TaSe2 (R-3m) by HISS -> density of states within about 0.2 eV of the Fermi energy 0.436 states/eV per atom, mean magnitude of the group velocity on the Fermi surface 6.226 10⁵ m/s